First-principles data

compound, case, method, remark, result
reaction Rh(EtCp)(chd)* → Rh(cyclo[CH2CHCHCHCHCH])(EtCp)* + H* on Rh(211) precovered with 7.9 O per nm², "1.78 nm² cell, chd: 1,3-cyclohexadiene", harmonic transition-state theory on rev-vdW-DF2, "this method missed its lab check on clean surfaces' barriers; the layer rearranges into a higher form than its reference, and a lower one may exist; an adsorbate's ring lies on the surface, and has nearly left its metal; may be too fast, as any rise to the separated fragments isn't counted", log₁₀ of the forward rate constant k_f (s⁻¹) at 200 °C 2.4; log₁₀ of the forward rate constant k_f (s⁻¹) at 300 °C 4.3; log₁₀ of the forward rate constant k_f (s⁻¹) at 400 °C 5.6
reaction Ir(MeCp)(cod)* → Ir(cyclo[C(CH2)CHCHCHCH])(cod)* + H* on Ir(111) precovered with 5.6 CO per nm², "1.61 nm² cell, cod: 1,5-cyclooctadiene", harmonic transition-state theory on RPBE//rev-vdW-DF2, "may be too fast, as any rise to the separated fragments isn't counted; the reactant is unbound in this method, so this means little", log₁₀ of the forward rate constant k_f (s⁻¹) at 200 °C 3.5; log₁₀ of the forward rate constant k_f (s⁻¹) at 300 °C 5.1; log₁₀ of the forward rate constant k_f (s⁻¹) at 400 °C 6.3
reaction Ru(C2H5)Cp(CO)2* → Ru(C2H5)(CO)2* + (Cp)* on Ru(10-15) precovered with 11.8 H per nm², lateral cell area: 1.69 nm², harmonic transition-state theory on RPBE//rev-vdW-DF2, "the barrier may be too high, as the path starts above the reactants' lowest state; DFT didn't follow the whole path; may be too fast, as any rise to the separated fragments isn't counted; the reactant is unbound in this method, so this means little", log₁₀ of the forward rate constant k_f (s⁻¹) at 200 °C 0.1; log₁₀ of the forward rate constant k_f (s⁻¹) at 300 °C 2.3; log₁₀ of the forward rate constant k_f (s⁻¹) at 400 °C 3.9
SiI2CH3* → CH3* + SiI2* on the Mo/Si-terminated tetragonal MoSi2(110) surface, -, harmonic transition-state theory on r²SCAN+rVV10//rev-vdW-DF2, the same calculation in rev-vdW-DF2 missed its lab check on barriers, "log₁₀ of the forward rate constant k_f (s⁻¹) at 200 °C -9.5; log₁₀ of the forward rate constant k_f (s⁻¹) at 300 °C -5.6; log₁₀ of the forward rate constant k_f (s⁻¹) at 400 °C -2.9; log10 of the reverse rate constant in s⁻¹ at 300 °C, per site at unit coverages 2.4"
(CH3)3CNH2* → CH3C(CH2)(CH3)NH2* + H* on Mo(110) precovered with 5.3 I/nm², lateral cell area: 1.12 nm², harmonic transition-state theory on RPBE//rev-vdW-DF2, "may be too fast, as any rise to the separated fragments isn't counted; the reactant is unbound in this method, so this means little", log₁₀ of the forward rate constant k_f (s⁻¹) at 200 °C -0.5; log₁₀ of the forward rate constant k_f (s⁻¹) at 300 °C 1.7; log₁₀ of the forward rate constant k_f (s⁻¹) at 400 °C 3.3